PET-OMat-S (machine-learned potential) run on AlGa2BN4 (P3m1) finished: G_Hill = 57.53 GPa, VRH Young's modulus = 157.4 GPa, elastic stiffness c11 = 264.2 GPa, elastic stiffness c12 = 201.8 GPa, elastic stiffness c13 = 102.9 GPa, elastic stiffness c33 = 456.6 GPa
PET-OMat-S (machine-learned potential) run on TaRu2Co (P4/mmm) finished: G_Hill = 108.8 GPa, VRH Young's modulus = 284.1 GPa, elastic stiffness c11 = 336.3 GPa, elastic stiffness c12 = 179.9 GPa, elastic stiffness c13 = 209.9 GPa, elastic stiffness c33 = 325.7 GPa
EAM (force field) run on intermetallic Ti2MoAu (Fm-3m) finished: G_Hill = 35.85 GPa, VRH Young's modulus = 99.45 GPa, elastic stiffness c11 = 162.6 GPa, elastic stiffness c12 = 138.6 GPa, elastic stiffness c44 = 71.64 GPa, isotropic Poisson ratio (VRH) = 0.387
PET-OMat-S (machine-learned potential) run on Mg3BN3 (P4/mmm) finished: G_Hill = 53.75 GPa, VRH Young's modulus = 138.8 GPa, elastic stiffness c11 = 244.8 GPa, elastic stiffness c12 = 27.16 GPa, elastic stiffness c13 = 56.51 GPa, elastic stiffness c33 = 229.3 GPa
DFT-r2SCAN run on Sc6Ga2O (scandium gallium oxide) (Fm-3m) finished: G_Hill = 43.17 GPa, VRH Young's modulus = 110.9 GPa, elastic stiffness c11 = 124.6 GPa, elastic stiffness c12 = 66.06 GPa, elastic stiffness c44 = 56.00 GPa, isotropic Poisson ratio (VRH) = 0.284
Stillinger-Weber (force field) run on ordered Cd0.5Zn0.5S0.75Se0.25 (Amm2) finished: G_Hill = 34.95 GPa, VRH Young's modulus = 89.62 GPa, isotropic Poisson ratio (VRH) = 0.282, v_L (polycrystal) = 4.904 km/s, polycrystalline transverse sound velocity = 2.702 km/s, θ_D from elastic constants = 315.2 K
PET-OMAD-S (machine-learned potential) run on AuGa2AlAs4 (I-42m) finished: G_Hill = 15.42 GPa, VRH Young's modulus = 43.02 GPa, elastic stiffness c11 = 74.66 GPa, elastic stiffness c12 = 58.04 GPa, elastic stiffness c13 = 64.78 GPa, elastic stiffness c33 = 101.4 GPa
SevenNet-0 (machine-learned potential) run on Co2Ga2Ge (P-3m1) finished: G_Hill = 36.67 GPa, VRH Young's modulus = 101.0 GPa, elastic stiffness c11 = 181.7 GPa, elastic stiffness c12 = 117.0 GPa, elastic stiffness c13 = 101.8 GPa, elastic stiffness c33 = 221.5 GPa
DFT-r2SCAN run on Cu2InScO4 (copper indium scandium oxide) (C2/m) finished: G_Hill = 41.29 GPa, VRH Young's modulus = 113.0 GPa, isotropic Poisson ratio (VRH) = 0.368, v_L (polycrystal) = 6.021 km/s, polycrystalline transverse sound velocity = 2.749 km/s
PET-OMat-S (machine-learned potential) run on ordered Sr0.25Ca0.75Se2 (P2) finished: G_Hill = 14.97 GPa, VRH Young's modulus = 39.24 GPa, highest zone-center phonon frequency of the computed cell = 234.8 cm⁻¹, alloy formation enthalpy from the C2/c parent compounds SrSe2 and CaSe2 = 3.935 meV atom⁻¹, isotropic Poisson ratio (VRH) = 0.311, v_L (polycrystal) = 3.588 km/s
PET-OMat-S (machine-learned potential) run on Cd3Zn4Te7 (cadmium zinc telluride) (R3m) finished: G_Hill = 16.93 GPa, VRH Young's modulus = 44.14 GPa, elastic stiffness c11 = 62.12 GPa, elastic stiffness c12 = 25.35 GPa, elastic stiffness c13 = 22.46 GPa, elastic stiffness c33 = 73.02 GPa
PET-MAD-S 1.6 (machine-learned potential) run on intermetallic BaPdAu2 (R-3m) finished: G_Hill = 21.33 GPa, VRH Young's modulus = 57.09 GPa, elastic stiffness c11 = 116.5 GPa, elastic stiffness c12 = 56.63 GPa, elastic stiffness c13 = 24.71 GPa, elastic stiffness c33 = 95.48 GPa